Calculated properties

We ran DFT (r2SCAN) on a (001)-oriented surface of lanthanum rhodium silicide La₁₆RhSi₁₁ in P-4, tetragonal (remark: perhaps lowered by a distortion) and found that its surface energy is 1.0 J/m².

When Cd5Te4S in R3m is calculated with QSGW, the calculated band gap is 1.7 eV.